First-principles data

With r²SCAN, we obtain for cubic VFeRuZn [F-43m, no. 216] a V 3d electron count per atom (filled states) of 3.9, an occupied V 3d band center relative to the Fermi level of -2.19 eV, a Fe 3d electron count per atom (filled states) of 6.8, an occupied Fe 3d band center relative to the Fermi level of -2.69 eV, a Ru 4d electron count per atom (filled states) of 7.6 and an occupied Ru 4d band center relative to the Fermi level of -2.78 eV.
Calculations on triclinic Ca10Al6Si13N30 [P1, no. 1] with r²SCAN yield an Al 3p electron count per atom (filled states) of 0.9, an occupied Al 3p band center relative to the valence band maximum of -4.89 eV, a Si 3p electron count per atom (filled states) of 1.2, an occupied Si 3p band center relative to the valence band maximum of -5.77 eV, a N 2p electron count per atom (filled states) of 4.6 and an occupied N 2p band center relative to the valence band maximum of -4.00 eV.
Calculations on orthorhombic Ti5ON4 [Immm, no. 71] with r²SCAN yield a Ti 3d electron count per atom (filled states) of 2.5, an occupied Ti 3d band center relative to the Fermi level of -3.90 eV, an O 2p electron count per atom (filled states) of 5.0, an occupied O 2p band center relative to the Fermi level of -7.58 eV, a N 2p electron count per atom (filled states) of 4.2 and an occupied N 2p band center relative to the Fermi level of -5.67 eV.
With r²SCAN, we obtain for Nb6Ru5Pt [C2/m] a Nb 4d electron count per atom (filled states) of 4.1, an occupied Nb 4d band center relative to the Fermi level of -2.74 eV, a Ru 4d electron count per atom (filled states) of 7.3, an occupied Ru 4d band center relative to the Fermi level of -2.77 eV, a Pt 5d electron count per atom (filled states) of 8.8 and an occupied Pt 5d band center relative to the Fermi level of -4.41 eV.
Calculations on La2TiPd3As4 [P-4m2] with r²SCAN yield a La 5d electron count per atom (filled states) of 2.1, an occupied La 5d band center relative to the Fermi level of -3.07 eV, a La 4f electron count per atom (filled states) of 0.2, an occupied La 4f band center relative to the Fermi level of -2.04 eV, a Ti 3d electron count per atom (filled states) of 2.9 and an occupied Ti 3d band center relative to the Fermi level of -1.74 eV.
Calculations on AgRh2Te4 [Fd-3m] with r2SCAN+rVV10 yield an Ag 4d electron count per atom (filled states) of 9.8, an occupied Ag 4d band center relative to the Fermi level of -4.73 eV, a Rh 4d electron count per atom (filled states) of 8.3, an occupied Rh 4d band center relative to the Fermi level of -2.71 eV, a Te 5s electron count per atom (filled states) of 1.8 and an occupied Te 5s band center relative to the Fermi level of -11.69 eV.
Calculations on cubic TiTcFeSb [F-43m, no. 216] with r²SCAN yield a Sb 5s electron count per atom (filled states) of 1.4, an occupied Sb 5s band center relative to the valence band maximum of -11.43 eV, a Sb 5p electron count per atom (filled states) of 3.4 and an occupied Sb 5p band center relative to the valence band maximum of -5.31 eV.
Calculations on zinc-blende GeSi with r²SCAN yield a Ge 4s electron count per atom (filled states) of 1.3, an occupied Ge 4s band center relative to the valence band maximum of -9.45 eV, a Ge 4p electron count per atom (filled states) of 2.8, an occupied Ge 4p band center relative to the valence band maximum of -3.76 eV, a Si 3p electron count per atom (filled states) of 2.7 and an occupied Si 3p band center relative to the valence band maximum of -3.83 eV.
Calculations on hexagonal RbSnIO6 [P6_322, no. 182] with r²SCAN yield an I 5p electron count per atom (filled states) of 1.5, an occupied I 5p band center relative to the valence band maximum of -5.56 eV, an O 2p electron count per atom (filled states) of 5.0 and an occupied O 2p band center relative to the valence band maximum of -1.95 eV.
Calculations on Tl2PaCl6 [P21/c] with r2SCAN+rVV10 yield a Tl 6s electron count per atom (filled states) of 2.0, an occupied Tl 6s band center relative to the valence band maximum of -5.21 eV, a Tl 6p electron count per atom (filled states) of 0.6, a Pa 6d electron count per atom (filled states) of 2.2, a Pa 5f electron count per atom (filled states) of 1.8 and an occupied Pa 5f band center relative to the valence band maximum of -1.66 eV.
Calculations on orthorhombic V3NiP2 [Pmc2_1, no. 26] with r²SCAN yield a V 3d electron count per atom (filled states) of 4.1, an occupied V 3d band center relative to the Fermi level of -2.26 eV, a Ni 3d electron count per atom (filled states) of 8.8, an occupied Ni 3d band center relative to the Fermi level of -2.90 eV, a P 3p electron count per atom (filled states) of 3.8 and an occupied P 3p band center relative to the Fermi level of -5.38 eV.
With r²SCAN, we obtain for orthorhombic Y3ScGa2 [Ibam, no. 72] a Ga 4p electron count per atom (filled states) of 2.7 and an occupied Ga 4p band center relative to the Fermi level of -1.47 eV.
With r²SCAN, we obtain for hexagonal CaAgAs [P6_3mc, no. 186] an Ag 4d electron count per atom (filled states) of 9.9, an occupied Ag 4d band center relative to the valence band maximum of -5.56 eV, an As 4s electron count per atom (filled states) of 1.8, an occupied As 4s band center relative to the valence band maximum of -11.45 eV, an As 4p electron count per atom (filled states) of 4.7 and an occupied As 4p band center relative to the valence band maximum of -3.03 eV.
Calculations on C13H13N5S [P-1] with r2SCAN+rVV10 yield a S 3p electron count per atom (filled states) of 4.4 and an occupied S 3p band center relative to the valence band maximum of -1.44 eV.
Calculations on monoclinic Ag3HfF9 [Cc, no. 9] with r²SCAN yield an Ag 4d electron count per atom (filled states) of 9.5, an occupied Ag 4d band center relative to the valence band maximum of -1.77 eV, a Hf 5d electron count per atom (filled states) of 1.4, an occupied Hf 5d band center relative to the valence band maximum of -4.39 eV, a F 2p electron count per atom (filled states) of 5.6 and an occupied F 2p band center relative to the valence band maximum of -3.45 eV.
Calculations on tetragonal Hf2PtAu3 [P4mm, no. 99] with r²SCAN yield a Hf 5d electron count per atom (filled states) of 3.1, an occupied Hf 5d band center relative to the Fermi level of -3.42 eV, a Pt 5d electron count per atom (filled states) of 9.0, an occupied Pt 5d band center relative to the Fermi level of -3.63 eV, an Au 5d electron count per atom (filled states) of 9.5 and an occupied Au 5d band center relative to the Fermi level of -5.55 eV.